Calculated properties

HSE06 hybrid DFT predicts that the (110) facet of tetragonal Mg2NbPd3 in P4/mmm (8.2 Å thick film) has a D(E) averaged from about 0.2 eV below to about 0.2 eV above E_F of 0.432 states/eV per atom. rev-vdW-DF2 gives an Al(Zn) center in hexagonal Mg2ZnBN3 in P6_3/mmc (sublattice concentration 1/6) (remark: doubtful: it includes the strain energy of another functional's geometry) a substitutional energy of -0.79 eV.